Calculated properties

With PBEsol on HSE06 geometries, we obtain for Hf at a substitutional site (Hf_C) in cubic diamond (carbon) (charge +1, spin 1/2, about Cs symmetry, nucleus: C with 4 C at 1.51 to 1.55 Å, 2.26 Å from the atom with the most spin, mean of 2 alike) an A_iso(¹³C) of 7.03 MHz, a ¹³C anisotropic hyperfine parameter b (A∥ = a + 2b) of 1.95 MHz and a local spin population from Voronoi analysis of 0.014 electrons. Calculations on a Si-site vacancy next to antisite C on the Si sublattice (V_Si–C_Si) in zinc-blende silicon carbide (3C polytype, charge -1, spin 3/2, about Cs symmetry, nucleus: C with 1 C at 1.57 Å and 2 Si at 1.89 Å, with the most spin) with DD-PBE0 on HSE06 geometries yield an A_iso(¹³C) of 40.5 MHz, a ¹³C anisotropic hyperfine parameter b (A∥ = a + 2b) of 21.3 MHz and a local spin population from Voronoi analysis of 0.700 electrons.